iron diboride (P21/m, #11)
functional: r²SCAN
remark: the magnetic order is undecided
largest atomic moment: 1.76 μB
magnetisation: 0.00 T
size of the spin polarisation at Fermi level: 0.00 %
lead of parallel spins over the best other order: -1 meV per magnetic atom

Li5AsO (Pna21, #33)
functional: r2SCAN+rVV10
formation energy: -1.26 eV/atom

Bi2CuCoO6 (P-1)
functional: r2SCAN+U+rVV10
formation energy: -1.11 eV/atom

iron(III) tantalate (C2/m, #12)
functional: r2SCAN+U+rVV10
volume: 12.7 Å³/atom

ordered In0.75Ga0.25Sb (I-42m, #121)
functional: r2SCAN+rVV10
magnetic moment: 0.00 μB/atom

Co3In2P4 (Pmc21, #26)
functional: r2SCAN+rVV10
volume: 15.2 Å³/atom

LiSr2IO6 (Fm-3m)
functional: r²SCAN
volume: 12.3 Å³/atom

Au3AsSe4 (I-42m, #121)
functional: r2SCAN+D4
density: 8.06 g/cm³
energy above competing phases: 215 meV/atom
states at Fermi level: 0.32 per eV per atom

PtAlCrSe4 (P3m1, #156)
functional: r2SCAN+rVV10
volume: 21.1 Å³/atom

boron carbide (Cmc21, #36), (201) surface
functional: r²SCAN
remark: may be polar
surface energy: 3.47 J/m2

K2ZrCl3F3 (P-3, #147)
functional: r²SCAN
formation energy: -2.96 eV/atom

LaW2N3 (P4/mmm)
functional: r²SCAN
volume: 13.3 Å³/atom

Ge2Sb4Se3 (P-3m1, #164)
functional: HSE06 with spin-orbit coupling
band gap by HSE06 with spin-orbit coupling: 0.23 eV
inversion energy by HSE06 (negative if inverted): -0.36 eV

tellurium dioxide (P-421m, #113)
functional: r2SCAN+D4
formation energy: -1.08 eV/atom
lab value: TeO2 (P41212): formation enthalpy = -77.3 kcal/mol (298 K)

Nb3Fe2Pd (Fd-3m, #227)
functional: r²SCAN
calculated band gap: 0.00 eV

TiO(CO3) (P212121, #19)
functional: r2SCAN+rVV10
formation energy: -2.32 eV/atom

BeNiHfS4 (P3m1, #156)
functional: r2SCAN+rVV10
largest atomic moment: 1.22 μB
magnetisation: 0.01 T
size of the spin polarisation at Fermi level: 30 %

Fe3B5 (P21/m, #11)
functional: r²SCAN
bulk modulus: 233 GPa

CrTiO3 (P-1)
functional: r2SCAN+U
bulk modulus: 214 GPa

Mn4Ir2Pd4Si (I4mm, #107)
functional: r²SCAN
energy above competing phases: 152 meV/atom
states at Fermi level: 0.48 per eV per atom

AcRhO3 (Pm-3m, #221)
functional: r²SCAN
remark: the crystal is unstable
energy to give off O2: 2.98 eV per molecule

sodium hexafluorohafnate (P-31m, #162)
functional: r²SCAN
density: 4.56 g/cm³
energy above competing phases: 11 meV/atom
cohesive energy: 5.18 eV/atom

Ba5GeN2 (Pm, #6), without spin polarization
functional: r²SCAN
formation energy: -0.61 eV/atom

SrYPd2Bi3 (Pmm2, #25)
functional: r²SCAN
volume: 27.7 Å³/atom

FeScRuO5 (C2/m, #12)
functional: r2SCAN+U
largest atomic moment: 3.79 μB
magnetisation: 0.00 T
lead of parallel spins over the best other order: -34 meV per magnetic atom

LiSi3BO8 (P1, #1)
functional: r²SCAN
magnetic moment: 0.00 μB/atom

LiCuMn3Se4 (P3m1, #156)
functional: r²SCAN
largest atomic moment: 4.25 μB
magnetisation: 0.00 T
lead of parallel spins over the best other order: -123 meV per magnetic atom

MgV2B6 (P63/mmc, #194)
functional: PBEsol
shear modulus: 240 GPa
Young's modulus: 544 GPa

KAl2SbO6 (C2/m)
functional: r²SCAN
magnetic moment: 0.00 μB/atom

ZrTi2N3 (Immm, #71)
functional: the RPA on the bulk modulus (on r2SCAN's orbitals)
bulk modulus by the RPA: 267 GPa

CuFe3O5 (P-62m, #189)
functional: r2SCAN+U
formation energy: -1.19 eV/atom

Li4Hf2TiS6 (P21/m), no spin
functional: r²SCAN
formation energy: -1.53 eV/atom